Computed values

| Compound | System | Theory | Remark | Result |
|---|---|---|---|---|
| an O vacancy near the interface of amorphous Al2O3 on amorphous InGa3Zn2O8 | 2.8 Å into the amorphous InGa3Zn2O8 from interface 2, at a site bonded to 3 Ga + 1 Zn | HSE06 | one site in one model; this method missed its lab check | isotropic HFCC (69Ga) of the atom with the largest spin population, charge state +1 2599.9 MHz |
| adsorbed Br atom on B-precovered Mo(110), B precoverage 23.2 × 10¹⁴ cm⁻² | supercell area of 1.12 nm² | optB88-vdW//rev-vdW-DF2 | the same calculation in rev-vdW-DF2 missed its lab check on clean surfaces | ΔE_ads (negative for stable adsorption) -2.74 eV; weakening of adsorption relative to the clean surface (positive if weaker) 1.28 eV |